- MgZnO2 [P3m1], +1% biaxial strain in the (10-10) plane: DFT (PBE) electron effective mass 0.25 m_e
- brannerite-type zinc metavanadate, uniaxial [010] strain of -1.2%: DFT (LDA) (remark: doubtful) electron effective mass 2.13 m_e
- ordered MoS0.25Se1.25Te0.5 [P3m1, no. 156], P3m1-ordered, unlike-pair fraction 12%: GLLB-SC electron effective mass 0.63 m_e
- Ca2Ta2O7 [Fd-3m], +1.5% biaxial strain in the (111) plane, other dimensions held: DFT (PBEsol) electron effective mass 0.72 m_e
- ordered Li2Zr0.5Ti0.5SiO5 [P4mm, no. 99], (001)-plane biaxial strain: -1.2%: PW91+U electron effective mass 1.87 m_e
- LiO4I [I41/a]: DFT (r2SCAN) electron effective mass 0.52 m_e
- Al4GaInN6 [P3m1, no. 156], (0001)-plane biaxial strain: +0.75%: DFT (PBE) electron effective mass 0.29 m_e
- LiNO3 [R-3c]: DFT (r2SCAN) electron effective mass 3.82 m_e
- NbLi3S4 [P-43m, no. 215]: DFT (PBE) electron effective mass 2.00 m_e
- Sc2InBN4 [Cm, no. 8]: DFT (r2SCAN) electron effective mass 0.21 m_e
- AlIn2P2As [I-4m2]: DFT (PBE) electron effective mass 0.07 m_e
- Ga3AlSb2As2 [Pmm2]: DFT (PBEsol) (remark: doubtful: the gap is so narrow that the bands may be inverted) electron effective mass 0.02 m_e
- Cd2TeSe [Cm]: DFT (PBEsol) electron effective mass 0.04 m_e
- ordered Mg0.5Zn0.5GeO3 [R3, no. 146], uniaxial [11-20] strain of -2.4%: mBJ electron effective mass 0.38 m_e
- 2H-WSSe [P63mc, no. 186], under biaxial strain of +2% in the (0001) plane, other dimensions fixed: PBE+D3(BJ) electron effective mass 0.55 m_e
- Rb3Na2Br5 [I4/mmm], +1.5% biaxial strain in the (001) plane: r²SCAN+D3(BJ) electron effective mass 0.39 m_e